Simulation summary

r²SCAN predicts that Mn5GeB2 (I4/mcm) has an unscreened plasma frequency of 2.46 eV, a square root of the mean-square Fermi velocity of 2.06 ×10⁵ m/s, a ρλ of 18.2 ×10⁻¹⁶ Ω m², a minimum plasma energy ħω_p of 2.38 eV, a highest plasma frequency ωp in any direction of 2.60 eV and a ρλ product along the best axis of 16.1 ×10⁻¹⁶ Ω m².
r²SCAN predicts that Cu2BaS3 (Immm) has a real part of the dielectric function at 633 nm of 0.23 and an imaginary part of the relative permittivity at 633 nm of 3.4.
r²SCAN gives La2YGaN (P4/mmm) a mean net atomic charge of La from Bader analysis of 1.25 e, a mean net atomic charge of Y from Bader analysis of 1.45 e, a mean net atomic charge of Ga from Bader analysis of -2.02 e and a mean net atomic charge of N from Bader analysis of -1.95 e.
r²SCAN gives Ti2Pb3O7 (I4/mmm) a n(Pb 6s) per atom summed over filled states of 1.9, an occupied Pb 6s band center relative to the valence band maximum of -5.99 eV, a n(Pb 6p) per atom summed over filled states of 0.9, an occupied Pb 6p band center relative to the valence band maximum of -3.58 eV, a n(Ti 3d) per atom summed over filled states of 1.9 and an occupied Ti 3d band center relative to the valence band maximum of -3.75 eV.